crystal	symmetry	functional	calculated Eg^dir [eV]	experiment
CsI	Fm-3m	r²SCAN+rVV10	4.45	CsI (CsCl type, Pm-3m): band gap 6.1 eV (mostly low-temperature values)